At the DFT-PBEsol level, YBiTeSe (R3m) shows a formation energy of -0.7 eV atom⁻¹. According to rev-vdW-DF2, orthorhombic W-Ta compound W$_{2}$Ta$_{3}$ (Fmmm, no. 69) has an electronic DOS in a window of about ±0.2 eV centered on the Fermi energy of 0.852 states/eV per atom. According to HSE06@PBE, BeBr2 (Ibam) (+3% uniaxial strain along [001], other dimensions held) has a computed E$_{g}$ of 6.4 eV. According to DFT (LDA), gray selenium (Se) has a total energy with respect to the P3121 structure of 0.00 meV per atom. At the rVV10 level, tetragonal rubidium calcium hydride (Rb$_{2}$CaH$_{4}$) (I4/mmm, no. 139) shows a lowest Γ-point phonon frequency excluding acoustic modes (imaginary reported as negative) of 60.91 cm⁻¹. At the HSEsol level, tetragonal hafnium zirconium selenide (HfZrSe$_{4}$) (I$\bar{4}$m2, no. 119) (ε_[001] = +3%, uniaxial) (remark: doubtful: the step to a band edge, which was taken from another method's bands, may not hold here) shows a computed E$_{g}$ of 0.5 eV. According to PBE+U, orthorhombic Eu-Fe-Sn compound EuFe$_{6}$Sn$_{6}$ (Cmcm, no. 63) has a net magnetization of 0.5 μB per atom. At the SevenNet-l3i5 (machine-learned potential) level, rhombohedral indium gallium aluminum sulfide (In$_{2}$GaAlS$_{6}$) (R3, no. 146) shows a formation energy of -0.6 eV atom⁻¹. At the BLYP level, rhombohedral B$_{4}$NP$_{3}$ (R3m, no. 160) (remark: doubtful) shows a m$_{e}$* of 0.36 m0. According to DFT (r2SCAN), cubic Mn-Ga compound Mn$_{3}$Ga (Pm$\bar{3}$n, no. 223) (ε_[111] = +0.5%, uniaxial) (remark: doubtful) has an elastic strain energy of 0.134 meV per atom and a uniaxial stress (tension positive) of 0.691 GPa. At the DFT-PBEsol level, spinel MgIn$_{2}$O$_{4}$ shows a D$_{calc}$ of 5.885 g/cm^3, a mean nearest-neighbour (NN) spacing of 2.074 Å, an a-axis lattice constant of 8.953 Å and a Mg-site bond length averaged over the 4 nearest neighbours of 2.029 Å. Measurements on MgIn2O4 (Fd-3m) find a = 8.81 Å (spinel). At the revPBE level, rhombohedral yttrium zinc oxide (Y$_{2}$ZnO$_{4}$) (R3m, no. 160) ((11$\bar{2}$0) plane strained biaxially by -3%) shows a m$_{e}$* of 0.42 m0. According to MACE-MPA-0 (machine-learned potential), AgZn2OH3 (P4/mmm) has an elastic constant C$_{44}$ of 7.07 GPa. According to DFT-PBEsol, tetragonal strontium aluminum zirconium oxide (SrAl$_{2}$ZrO$_{6}$) (I$\bar{4}$2m, no. 121) has a D$_{calc}$ of 5.401 g/cm^3, a mean nearest-neighbour (NN) spacing of 1.978 Å, an a-axis lattice constant of 5.193 Å and a lattice parameter c of 7.497 Å. At the PBE+D3(BJ) level, Ga2B2N3P (Pmm2) (at 4 GPa) shows an electronic DOS in a window of about ±0.2 eV centered on the Fermi energy of 0.185 states/eV per atom. At the PBE+D3(BJ) level, trigonal Nb$_{2}$S$_{2}$SeTe (P3m1, no. 156) shows an electronic DOS in a window of about ±0.2 eV centered on the Fermi energy of 1.043 states/eV per atom.